Simulation summary

crystal, space group, system, functional, remark, substitutional energy [eV]
TiNbCN, R3m, "molybdenum at the titanium position (Mo_Ti), substituted fraction x = 1/7", SevenNet-0 (machine-learned potential), -, 2.56
MgGePb2N4, I-4, "silver at the germanium position (Ag_Ge), substituted fraction x = 1/4", PBE+D3, -, 3.21
indium(II) telluride (InTe), I4/mcm, "antimony at the indium position (Sb_In) (10-fold site), substituted fraction x = 1/16", PBEsol, doubtful, 1.27
YSc4InN6, Cm, "tin at the scandium position (Sn_Sc) (site 3 of 4), substituted fraction x = 1/8", LDA, doubtful: it includes the strain energy of another functional's geometry, 5.13